Calculated properties

* SnPtO$_{4}$ (Cmmm), (010) surface plane: r²SCAN electron work function 6.2 eV